Simulation summary

formula	method	remark	result
HfSiO<sub>4</sub>(101) (I4<sub>1</sub>/amd)/Si(110) (Fd-3m) heterojunction, lattice match 2	r²SCAN+rVV10 with HSE06 band edges	-	hole barrier from the film into the substrate -2.97 eV; electron barrier from the substrate into the film 3.21 eV
Ag(111) (Fm-3m) on Sm<sub>2</sub>O<sub>2</sub>S(0001) (P-3m1)	r²SCAN+rVV10 with HSE06 band edges	this method failed a lab check: a barrier's change between two metals on one substrate; 4f levels left out	n-type barrier height 1.46 eV; p-type barrier height 2.48 eV
WS<sub>2</sub>/BiITe van der Waals heterostructure	HSE06 with r²SCAN's spin-orbit shift	-	calculated band gap of the bottom layer 1.17 eV; calculated band gap of the top layer 2.04 eV
ScF<sub>3</sub>(100) (Pm-3m)/Si(110) (Fd-3m) heterojunction	r²SCAN+rVV10 with HSE06 band edges	-	hole barrier from the film into the substrate -6.30 eV; electron barrier from the substrate into the film 1.38 eV